DFT results

* LiAgTcBr6 [P-31c, No. 163]: r²SCAN+rVV10 E_f -0.8 eV atom⁻¹
* YRu6As4 [P-6m2, No. 187]: DFT-r2SCAN ρλ along the worst axis 36.2 ×10⁻¹⁶ Ω m²
* FrSeO2Cl [P21/m, No. 11]: r²SCAN+rVV10 average Bader volume of Fr 40.5 Å^3, average Bader volume of Se 17.3 Å^3, average Bader volume of Cl 32.0 Å^3, average Bader volume of O 18.9 Å^3
* Ag2AuF6 [P21/c, No. 14]: DFT-r2SCAN nearest-neighbour Au–F distance 1.94 Å, nearest-neighbour Ag–F distance 2.17 Å
* NbNi7As2 [I4/mmm, No. 139]: DFT-r2SCAN reflectance (λ = 450 nm) 56 %, reflectance (λ = 550 nm) 60 %, reflectance (λ = 633 nm) 63 %, reflectance (λ = 650 nm) 64 %
* Cs2ZnSiTe4 [Fddd, No. 70]: r²SCAN+rVV10 electric field gradient Vzz at Cs 6.09 ×10²¹ V/m², EFG asymmetry parameter η at the Cs site 0.08, Cs quadrupolar coupling constant CQ (absolute value) 0.505 MHz, highest Cs NQR frequency 0.108 MHz, electric field gradient Vzz at Zn 0.165 ×10²¹ V/m², EFG asymmetry parameter η at the Zn site 0.05
* NaSr3MoO6 [C2/c, No. 15]: r²SCAN+U volume per atom 14 Å³/atom
* AcPd2F8 [Immm, No. 71]: DFT-r2SCAN Pd 4d orbital occupancy per atom 8.1, centre of gravity of the occupied Pd 4d states with respect to the Fermi energy -3.03 eV, Ac 6d orbital occupancy per atom 0.8, centre of gravity of the occupied Ac 6d states with respect to the Fermi energy -4.76 eV, Ac 5f orbital occupancy per atom 0.4, centre of gravity of the occupied Ac 5f states with respect to the Fermi energy -4.16 eV
* Hf2RhIrGe2 [Pmc21]: DFT-r2SCAN E_f -0.9 eV atom⁻¹
* Ba2YPtO6 [Fm-3m]: DFT-r2SCAN interband ε2 at 0.5 eV 1.6, interband ε2 at 0.75 eV 0.38, interband ε2 at 1 eV 0.30, interband ε2 at 1.25 eV 0.51, interband ε2 at 1.5 eV 1.5, interband ε2 at 2 eV 0.99
* NbVO4 [P21/c, No. 14]: r²SCAN+U Curie temperature 63 K, T_ord (mean field) 118 K, paramagnetic Curie temperature θp 118 K, spin-wave bandwidth 62 meV, spin-wave exchange stiffness D 41 meV Å², exchange stiffness 0.49 pJ/m
* SrCu2In [R-3m, No. 166]: DFT-r2SCAN Fermi-level DOS projected onto Sr 4d orbitals (per eV per Sr atom) 0.51, Fermi-level DOS projected onto Cu 3d orbitals (per eV per Cu atom) 0.13, Fermi-level DOS projected onto In 5s orbitals (per eV per In atom) 0.034, Fermi-level DOS projected onto In 5p orbitals (per eV per In atom) 0.91
* K3AgCo2Cl8 [P-3m1]: r²SCAN+U+rVV10 nearest-neighbour Co–Cl distance 2.21 Å, nearest-neighbour Ag–Cl distance 2.67 Å, nearest-neighbour K–Cl distance 2.95 Å
* Na2(BrO3)(ClO3) [P21, No. 4]: DFT-r2SCAN effective mass of electrons 8.00 mₑ
* La2AuGe3 [Imm2, No. 44]: DFT-r2SCAN reflectance (λ = 450 nm) 46 %, reflectance (λ = 550 nm) 47 %, reflectance (λ = 633 nm) 49 %, reflectance (λ = 650 nm) 50 %
* ScMg2Co9 [R-3m, No. 166]: DFT-r2SCAN μ_Sc -0.39 μ_B, μ_Mg -0.11 μ_B
* Ti4AgSi4 [C2/m]: DFT-r2SCAN interband ε2 at 3 eV 12, interband ε2 at 5 eV 12
* Ca5Al2Si2N8 [Pbcn, No. 60]: DFT-r2SCAN band gap pressure coefficient 6.6 meV/GPa, theoretical dE_g/d ln V -0.91 eV, theoretical rate of change of the minimum vertical gap with the natural logarithm of volume -0.91 eV, bulk modulus (K) 137 GPa
* Pt3TeS8 [R-3m, No. 166]: r²SCAN+rVV10 shifted to the HSE06 gap no(589 nm) 4.07, refractive index nc at 589 nm 3.78
* C16H14CuN8 [P21/c]: r²SCAN+rVV10 μ_Cu 0.63 μ_B
* terbium(III) telluride (Tb2Te3) [Fddd, No. 70]: DFT-HSE06 (remark: 4f levels left out) theoretical min. direct gap 1.06 eV, theoretical band gap with SOC 0.75 eV, theoretical Eg^dir (with SOC) 0.75 eV
* KLi6RhO6 [R-3m, No. 166]: DFT-r2SCAN optical absorption per unit volume of a small spherical particle in water between 400 and 700 nm 10 μm²/μm³, optical absorption per unit volume of a small spherical particle in water between 700 and 1350 nm 2.3 μm²/μm³
* ScZr4TiSi4 [P4/m, No. 83]: DFT-r2SCAN rigidity modulus 94.2 GPa, E 228 GPa, Poisson's ratio (μ) 0.21, crystallographic density Dx 5.18 g/cc, bulk modulus (K) 131 GPa, universal anisotropy index (5G_V/GR + KV/KR − 6) 0.23
* Mg2Ir3Si [R-3m, No. 166]: DFT-r2SCAN volume per atom 15 Å³/atom
* SrPt2CuSi2 [P-3m1, No. 164]: DFT-r2SCAN CIE 1976 lightness 83, CIELAB a* (+ red, − green) -7, b* coordinate in CIELAB colour space 20, CIELAB chroma C* 21
* Cs2CdP2O7 [Pnma, No. 62]: r²SCAN with spin–orbit coupling valence-band spin-splitting energy 0.00 meV, VB spin-splitting coefficient α 0.00 eV Å, SOC-induced conduction-band spin splitting 0.00 meV, coefficient α of the linear-in-k spin splitting in the conduction band 0.00 eV Å
* KFe2PdBr8 [Cm, No. 8]: r²SCAN+U+rVV10 effective mass of electrons 3.10 mₑ
* K2CdPdF6 [Fm-3m, No. 225]: DFT-HSE06 theoretical bandgap 3.2 eV
* La2Pt5Cu5 [Pmmm]: DFT-r2SCAN CIE 1976 lightness 82, CIELAB a* (+ red, − green) -1, b* coordinate in CIELAB colour space 4, CIELAB chroma C* 4
* Rh4SnGe3 [Pm, No. 6]: DFT-r2SCAN volume per atom 16 Å³/atom
* BaCa2Ga2Ge2 [Immm, No. 71]: DFT-r2SCAN average Bader volume of Ba 27.1 Å^3, average Bader volume of Ca 16.1 Å^3, average Bader volume of Ga 24.5 Å^3, average Bader volume of Ge 38.1 Å^3
* inverse Heusler Fe2RhGe: DFT-r2SCAN wavelength of the reflectance dip 430 nm, minimum reflectance of the dip 41 %